Computed values

## silicon, Na–Zn complex (Na_i–Zn_Si), spin state with total moment 1 μB for defect charge 0 and 0 μB for defect charge -1
r2SCAN results
remark: less sure for a partly filled level; depends on the cell's size; such values missed their lab check
emission width at 0 K (electron capture at charge 0): 0.08 eV
emission width at 0 K (hole capture at charge -1): 0.05 eV